formula; space group; system; functional; remark; result
shorted metal-ferroelectric-metal structure of Pca2_1 Hf0.5Zr0.5O2(001) with Ta-terminated TaN(111) as top and bottom electrodes; -; 8 cation planes thick, ordered alloy, rock-salt TaN strained to fit the film, abrupt single-domain model, polarization counted from cubic fluorite, with 1/2 O removed and 1/2 F added for each outermost cation at its top interface, polarized toward the top interface; PBEsol on r2SCAN+rVV10 geometries; "not checked against measurements; an electrode reconstructed; an electrode reconstructed in the reference capacitor; includes any change in the interface's reconstruction"; energy change from the stoichiometric interface (relative to O2 and F2 at 0 K, uncorrected) 0.32 eV per O replaced
diamond cubic Si; Fd-3m; Pt on Si's site next to Se on Si's site, charge 0, spin 1, about C3v symmetry, nucleus: Pt with 3 Si at 2.31 to 2.32 Å and 1 Se at 2.50 Å, part of the defect and with the most spin; DD-PBE0 on HSE06 geometries; "the ground state is unsure; sensitive to the k-mesh"; N↑ − N↓ in the atom's Voronoi cell 0.446 electrons
amorphous In-Ga oxide (In:Ga = 2:1); -; O atom (neighbours Ga at 1.87 Å (which has 5 O), In at 2.19 Å (5 O), In at 2.19 Å (6 O)), defect-free, quenched sample 3, 1 eV broadening, energy scale calibrated to ZnO's measured peak; LAK with a full core hole on r2SCAN geometries; "such values missed their lab check; a learned potential made the glass"; "onset energy of the oxygen K-edge NEXAFS spectrum at the 0.25 Mb level 531.60 eV; spectral centroid Ec of the oxygen K-edge absorption in the range 528 to 548 eV 538.21 eV; E_peak (O K-edge XAS, peak 1 of 3) 533.3 eV; O K-edge absorption peak energy (2nd of 3 peaks) 536.0 eV; photon energy at the 3rd of 3 O K-edge absorption maxima 537.4 eV"
a-SiO2 surface, OH coverage 4.1 nm⁻²; -; "reaction O-H* + O-SiI3* → (O)2SiI2* + HI (later ligand exchange; following O-H* + SiI4 → O-SiI3* + HI; the grafted Si is bonded to one O of the surface), 1.45 nm² cell"; ωB97M-V//r2SCAN+rVV10 with a CCSD(T) cluster correction; "r2SCAN+rVV10 missed its lab check on barriers; one patch of a glass that a learned potential made"; "ΔE‡ 1.41 eV; ΔE‡_rev (adsorbed products) 1.46 eV"